First-principles data

According to r²SCAN with semicore states, a Ga atom (bonded to 4 O at 1.82 to 1.88 Å) in reduced-density amorphous InGaZnO4 (ρ = 4.75 g cm⁻³) (pristine, quenched model 5) (remark: such values missed their lab check; a learned potential made the glass) has a NQCC C_Q for Ga-71 of 16.2 MHz.
At the ωB97M-V//r²SCAN+rVV10 with a CCSD(T) cluster correction level, the reaction O-SiH(NMe2)2* + OH → O-Si(NMe2)2(OH)* + H (ligand's substitution by a radical; following O-H* + SiH(NMe2)3 → O-SiH(NMe2)2* + HNMe2; the grafted Si is bonded to one O of the surface) on silanol-terminated SiO2(101) in the α-cristobalite structure, αOH = 4.9 OH/nm² (single silanols only) (lateral cell area of 1.63 nm²) (remark: not checked against measurements; the surface has already gained unpaired spins) shows a pre-reaction adsorption energy, negative when bound of -1.37 eV.